Computed values

crystal	case	theory	remark	ordinary low-field Hall coefficient R_H at 295 K (negative for electrons) [×10⁻¹⁰ m³/C]
cubic antiperovskite La3AlN	structure optimized with r2SCAN	HSE06 + Boltzmann transport with a constant mean free path	the same calculation in r2SCAN missed its lab check; without dispersion, so weakly bound layers or chains may lie too far apart	-3.54